{"compound": "a-La20Al20O60 (at.%)", "system": "interstitial gold atom (Au(i))", "method": "HSE06", "remark": "this method missed its lab check; a learned potential made the glass; only 2 of 6 sites gave a value", "site-to-site standard deviation of the vertical transition level (+1 → 0) relative to the valence band maximum [eV]": 0.31}
{"compound": "a-Ge33.33O66.67 (at.%)", "system": "interstitial carbon atom (C(i))", "method": "HSE06", "remark": "this method missed its lab check; a learned potential made the glass", "site-to-site standard deviation of the vertical transition level (+1 → 0) relative to the valence band maximum [eV]": 0.26, "site-to-site standard deviation of the vertical transition level (0 → +1) relative to the valence band maximum [eV]": 0.16}
{"compound": "a-Ta28.57O71.43 (at.%)", "system": "substitutional silver impurity at the tantalum site (AgTa)", "method": "HSE06", "remark": "this method missed its lab check; a learned potential made the glass; only 3 of 6 sites gave a value", "site-to-site standard deviation of the vertical transition level (-2 → -3) relative to the valence band maximum [eV]": 0.23}
{"compound": "a-Si33.33O66.67 (at.%)", "system": "substitutional zinc impurity at the silicon site (ZnSi)", "method": "HSE06", "remark": "this method missed its lab check; a learned potential made the glass; HSE06 spreads holes too much in silica; often inside a band", "site-to-site standard deviation of the vertical transition level (0 → -1) relative to the valence band maximum [eV]": 0.11}
{"compound": "amorphous Zr2Al2O7", "system": "Cr on Al's site", "method": "HSE06", "remark": "this method missed its lab check; a learned potential made the glass; only 3 of 6 sites gave a value; often inside a band", "site-to-site standard deviation of the vertical transition level (+1 → +2) relative to the valence band maximum [eV]": 0.13}
{"compound": "a-Al40O60 (at.%)", "system": "substitutional chromium impurity at the aluminum site (CrAl)", "method": "HSE06", "remark": "this method missed its lab check; a learned potential made the glass; often inside a band", "site-to-site standard deviation of the vertical transition level (0 → +1) relative to the valence band maximum [eV]": 0.18, "site-to-site standard deviation of the vertical transition level (0 → -1) relative to the valence band maximum [eV]": 0.41}
{"compound": "a-Al50N50 (at.%)", "system": "substitutional copper impurity at the aluminum site (CuAl)", "method": "HSE06", "remark": "this method missed its lab check in oxides; a learned potential made the glass; only 3 of 6 sites gave a value", "site-to-site standard deviation of the vertical transition level (-1 → 0) relative to the valence band maximum [eV]": 0.24}
{"compound": "a-Hf18.18Si18.18N18.18O45.45 (at.%)", "system": "substitutional selenium impurity at the oxygen site (SeO)", "method": "HSE06", "remark": "this method missed its lab check in oxides; a learned potential made the glass; only 2 of 6 sites gave a value", "site-to-site standard deviation of the vertical transition level (0 → +1) relative to the valence band maximum [eV]": 0.65}
{"compound": "amorphous Si4O5N2", "system": "Si on O's site", "method": "HSE06", "remark": "this method missed its lab check in oxides; a learned potential made the glass; HSE06 spreads holes too much in silica", "site-to-site standard deviation of the vertical transition level (+2 → +1) relative to the valence band maximum [eV]": 0.55, "site-to-site standard deviation of the vertical transition level (+1 → 0) relative to the valence band maximum [eV]": 0.43, "site-to-site standard deviation of the vertical transition level (0 → +1) relative to the valence band maximum [eV]": 0.68, "site-to-site standard deviation of the vertical transition level (-1 → 0) relative to the valence band maximum [eV]": 0.54, "site-to-site standard deviation of the vertical transition level (-2 → -1) relative to the valence band maximum [eV]": 0.64}